Simulation summary

- Pr2InH2 (I4/mmm, No. 139): r²SCAN volume 20 Å³/atom
- cubic AlP(110)/tetragonal CaMoO4(001) heterojunction: r2SCAN+rVV10 with HSE06 band edges valence offset (film less substrate) 3.14 eV, conduction offset (film less substrate) 0.590 eV
- Cd5SeS4 (R3m, No. 160): HSE06 with spin-orbit coupling where it matters, at 300 K density-of-states mass of the holes in HSE06 0.90 mₑ
- cubic SrO(100)/hexagonal Li3P(0001): r2SCAN+rVV10 work of separation 1.09 J/m², shortest distance across 1.83 Å, interface dipole -0.915 eV
- Fm-3m TaC(100) on Fm-3m K2O(111): r2SCAN+rVV10 shortest distance across 3.21 Å, interface dipole 1.61 eV
- body-centered tetragonal In(110)/hexagonal Ta5N6(10-10), fit 3: r2SCAN+rVV10 work of separation 2.34 J/m², shortest distance across 2.58 Å, contact potential 0.108 eV
- rhombohedral HgIn(11-20)/pyrite-type PdSb2(100): r2SCAN+rVV10 work of separation 1.23 J/m², shortest distance across 2.67 Å, contact potential -0.608 eV
- cubic CdSe(110)/tetragonal InGaAs2(100) [zincblende (110)], fit 3: r2SCAN+rVV10 work of separation 0.504 J/m², shortest distance across 2.44 Å, interface dipole 0.143 eV